| compound | space group | system | functional | remark | result |
|---|---|---|---|---|---|
| AuSnSb | F-43m | - | PBEsol | - | average DOS within approximately ±0.4 eV of the Fermi level 0.374 states/eV per atom |
| Ag2Al | P21/m | (010) surface, 10.4 Å film | HSE06 | - | theoretical energy band gap 0.00 eV |
| HgZn2Te3(11-20) | P3m1, No. 156 | film thickness 8.8 Å | PBEsol | - | electron affinity (EA) 3.81 eV |
| NiCo2Ge2 | P-6m2 | (11-20) surface, 7.7 Å film | r²SCAN+rVV10 | not the ground state | average DOS within approximately ±0.2 eV of the Fermi level 0.603 states/eV per atom; spin polarisation of the electronic states near the Fermi level -19.87 %; maximum site-projected spin moment 1.629 Bohr magnetons |